First-principles data

[r2SCAN+rVV10] elpasolite ScNaK2F6: theoretical density = 2.95 g cm⁻³, energy above the lowest-energy combination of other phases = -28 meV per atom, E_coh = 4.86 eV atom⁻¹
[r2SCAN+rVV10] ruarsite (RuAsS) (P21/c): theoretical density = 7.15 g cm⁻³, energy above the lowest-energy combination of other phases = -17 meV per atom, E_coh = 4.90 eV atom⁻¹ [expt.: density 7.08 g/cm³ (arsenopyrite type, 298 K, X-ray density)]
[hybrid DFT (HSE06)] GaSiO3 (P-31m, #162), temperature: 300: highest principal lattice thermal conductivity at 300 K from the Peierls–Boltzmann equation with the HSE06 hybrid functional = 28.23 W/mK, average isotopically pure lattice thermal conductivity at 300 K (BTE, HSE06) = 28.08 W/mK, relative weight of the four-phonon channel in the scattering of phonons that carry heat, from HSE06-based Boltzmann transport at 300 K = 3.3 %, phonon MFP at 50% of cumulative κ_L at 300 K from the HSE06 Boltzmann transport equation = 285.6 nm, a-axis lattice thermal conductivity at 300 K (BTE, HSE06) = 27.60 W/mK, b-axis lattice thermal conductivity at 300 K (HSE06, phonon BTE) = 27.60 W/mK
[r2SCAN+rVV10] intermetallic Nb6GaSn (Pm-3, #200): calculated band gap = 0.00 eV
[DFT (r2SCAN)] PrMgGa (P-62m): theoretical density = 5.28 g cm⁻³, energy above the lowest-energy combination of other phases = -54 meV per atom, N(E_F) = 0.13 per eV per atom
[DFT (r2SCAN)] strontium yttrium tantalate (Fm-3m, #225): shear modulus = 65 GPa, Young's modulus E = 171 GPa
[DFT (r2SCAN)] ordered BeSiAs1.5P0.5 (C2, #5): theoretical density = 3.73 g cm⁻³, energy above the lowest-energy combination of other phases = 4 meV per atom
[DFT (r2SCAN)] YRu2Ge2 (I4/mmm): shear modulus = 67 GPa, Young's modulus E = 175 GPa
[DFT (r2SCAN)] scandium osmium boride (ScOs3B4) (Cmcm, #63): theoretical density = 12.82 g cm⁻³, energy above the lowest-energy combination of other phases = 27 meV per atom, E_coh = 7.14 eV atom⁻¹, N(E_F) = 0.20 per eV per atom
[Boltzmann equation in r2SCAN+U] Cr2O5P (C2/c, #15): κ_C/(κ_P + κ_C) at T = 300 K (r2SCAN+U phonon BTE) = 6.87 %, mode-averaged phonon linewidth normalized by frequency at 300 K in r2SCAN with a Hubbard U correction = 1.8 %
[DFT (r2SCAN)] Sc3SbSe2 (P-3m1, #164): theoretical density = 5.22 g cm⁻³, energy above the lowest-energy combination of other phases = 40 meV per atom, E_coh = 4.84 eV atom⁻¹, N(E_F) = 0.52 per eV per atom
[DFT (r2SCAN)] copper cadmium gallium telluride (CuCd2GaTe4) (I-42m, #121), (102) face: specific surface energy = 0.31 J/m^2